wurtzite gallium mononitride, arsenic–zinc complex (As(N)–Zn(Ga)), charge 0, spin 1/2, about Cs symmetry, nucleus: Ga with 4 N at 1.93 to 1.95 Å, 5.0 Å from the atom with the most spin, mean of 2 alike / HSE06 / e²qQ/h for ⁶⁹Ga -5.38 MHz / EFG asymmetry (V_xx − V_yy)/V_zz 0.31 / Voronoi atomic spin population ρ 0.003 electrons / s contribution to the site's PAW-sphere spin magnetisation 0.001 electrons / local p-channel spin population (PAW-sphere projection) 0.003 electrons / integrated d spin density inside the atomic PAW sphere 0.001 electrons